Simulation summary

formula  symmetry  system  method  remark  result
NaAuF4 (sodium tetrafluoroaurate)  I4/mcm, #140  (110)-plane biaxial strain: +2%  DFT (PBEsol)  -  E_strain 2.594 meV/atom; mean in-plane stress (negative in compression) 1.418 GPa
β-tin selenide  -  (010)-plane biaxial strain: +0.75%  DFT-LDA  -  E_strain 1.167 meV/atom; mean in-plane stress (negative in compression) 1.006 GPa
InAlPSb  P3m1  -1.6% biaxial strain in the (10-10) plane  SevenNet-l3i5 (machine-learned potential)  -  E_strain 3.744 meV/atom; mean in-plane stress (negative in compression) -1.349 GPa
ordered AgCl0.6I0.4  Immm, #71  (001)-plane biaxial strain: +3%  PET-OMat-S (machine-learned potential)  -  E_strain 5.391 meV/atom; mean in-plane stress (negative in compression) 1.188 GPa
SnGeSb4Te8  C2/m, #12  under biaxial strain of -2.4% in the (100) plane, other dimensions fixed  MACE-MPA-0 (machine-learned potential)  -  E_strain 10.02 meV/atom; mean in-plane stress (negative in compression) -2.257 GPa
ordered Ta0.25Nb0.75O2  Cmmm, #65  (001)-plane biaxial strain: -1%  DFT (PBEsol)  doubtful  E_strain 2.712 meV/atom
ZnTe (zinc telluride)  P63mc, #186  +1% [0001] uniaxial strain  DFT-LDA  -  E_strain 0.659 meV/atom; uniaxial stress (tension positive) 0.751 GPa
HfZrTi4N6  C2/m  +1.6% uniaxial strain along [001]  SevenNet-0 (machine-learned potential)  -  E_strain 1.993 meV/atom; uniaxial stress (tension positive) 3.870 GPa
Ti2CoCu  P4/mmm, #123  (100)-plane biaxial strain: +2%  EAM (force field)  -  E_strain 1.797 meV/atom; mean in-plane stress (negative in compression) 1.157 GPa
CaMg2As2  P-3m1, #164  (0001)-plane biaxial strain: +0.8%  PBE+D4  -  E_strain -0.388 meV/atom; mean in-plane stress (negative in compression) 1.162 GPa
In3GaSe3S  P3m1, #156  (0001)-plane biaxial strain: +1.5%  PBE+D3(BJ)  -  E_strain 3.114 meV/atom; mean in-plane stress (negative in compression) 1.186 GPa
cesium silver indium chloride double perovskite  Fm-3m, #225  +2% [111] uniaxial strain  DFT (PBEsol)  -  E_strain 0.970 meV/atom; uniaxial stress (tension positive) 0.599 GPa
CuNi2O4  Fd-3m, #227  (001)-plane biaxial strain: +0.8%  MACE-MPA-0 (machine-learned potential)  -  E_strain 0.424 meV/atom; mean in-plane stress (negative in compression) 0.812 GPa
Hf2ZrTiS8  P2/m, #10  +1.5% [010] uniaxial strain  PBE+D3(BJ)  -  E_strain 1.944 meV/atom; uniaxial stress (tension positive) 1.969 GPa
1T-tin diselenide  P-3m1, #164  (0001)-plane biaxial strain: +2%  LDA+SOC  -  E_strain 6.135 meV/atom; mean in-plane stress (negative in compression) 1.898 GPa
ordered Sc0.75Al0.25N  Cmmm, #65  +2% [001] uniaxial strain  CHGNet 0.3.0 (machine-learned potential)  -  E_strain 2.481 meV/atom; uniaxial stress (tension positive) 3.562 GPa
RhCo3Si4  R3, #146  (0001)-plane biaxial strain: +0.8%  GFN1-xTB (tight binding)  -  E_strain 1.112 meV/atom; mean in-plane stress (negative in compression) 1.819 GPa
CaTl2Si2  P4mm  +0.5% biaxial strain in the (110) plane  DFT (PBE)  -  E_strain 0.267 meV/atom; mean in-plane stress (negative in compression) 0.294 GPa
IrNiGeSi  Pmn21, #31  [010], [001] shear strain component = +4.5%  MACE-MPA-0 (machine-learned potential)  -  E_strain 9.541 meV/atom; shear stress component 4.747 GPa
CuAl2 (copper dialuminide)  I4/mmm, #139  (001)-plane biaxial strain: -1.2%  MACE-MPA-0 (machine-learned potential)  -  E_strain 2.060 meV/atom; mean in-plane stress (negative in compression) -1.922 GPa
Pt10GaAlP2  Pmmm  +3% uniaxial strain along [100]  SevenNet-0 (machine-learned potential)  -  E_strain 3.150 meV/atom; uniaxial stress (tension positive) 2.202 GPa
Sc2Ni2SnS  R3m, #160  (0001)-plane biaxial strain: +1%  PET-OMat-S (machine-learned potential)  -  E_strain 2.153 meV/atom; mean in-plane stress (negative in compression) 1.893 GPa
zinc-blende Si0.5Ge0.5  F-43m, #216  (001)-plane biaxial strain: -1.5%  GFN1-xTB (tight binding)  -  E_strain 3.911 meV/atom; mean in-plane stress (negative in compression) -1.829 GPa
CoCu3  Cmmm, #65  +1% [100] uniaxial strain  SevenNet-0 (machine-learned potential)  -  E_strain 0.413 meV/atom; uniaxial stress (tension positive) 1.109 GPa